DFT results

Experiment gives unstrained Cu2ZnSnS4 (kesterite, I-4) a = 5.427, c = 10.84 Å. At the PBEsol level, Cu₂ZnSnS₄ (space group I4̄, tetragonal) ((001) biaxial strain, ε∥ = +2%) shows a lattice constant a of 5.490 Å and a c-axis lattice parameter of 10.46 Å.